PBE gives the trigonal In2PSb(11-20) surface in P3m1, No. 156 (6.7 Å film) an E_vac − E_CBM of 4.27 eV.

r2SCAN predicts that a (0001)-oriented surface of 4H diamond (C) (16.5 Å film, hydrogen-capped) has an E_vac − E_CBM of 0.44 eV.

r2SCAN+D3(BJ) gives a two-dimensional (2D) nanosheet of Cd2I2BrCl an E_vac − E_CBM of 3.74 eV.

SCAN predicts that the CuPt-ordered InGaSb2(11-20) surface (9.1 Å film) has an E_vac − E_CBM of 3.99 eV.

HSE06@PBE predicts that the orthorhombic BaSrF4(100) surface in Pmn21, No. 31 (4.0 Å film) has an E_vac − E_CBM of 1.17 eV.

r2SCAN predicts that the (010) surface of ZrGeO4 in Cmmm (6.7 Å film) has an E_vac − E_CBM of 5.38 eV.

r2SCAN predicts that the cubic KBH4(110) surface in F-43m, No. 216 (7.1 Å film) has an E_vac − E_CBM of 0.81 eV.

HSE06 gives a two-dimensional (2D) nanosheet of Hf4ZrS10 an E_vac − E_CBM of 4.93 eV.

PBEsol gives a two-dimensional (2D) nanosheet of SnGeSe2 an E_vac − E_CBM of 4.04 eV.

LDA gives the monoclinic Zn4S3Se(010) surface in Cm, No. 8 (9.6 Å film) an E_vac − E_CBM of 3.71 eV.

r2SCAN+D3(BJ) gives a (110) surface slab of InP (about 8 Å thick) an E_vac − E_CBM of 3.85 eV.

rVV10 gives a two-dimensional (2D) nanosheet of rhombohedral SnBiSbS4 in R3m, No. 160 (1 layer) (remark: doubtful) an E_vac − E_CBM of 5.35 eV.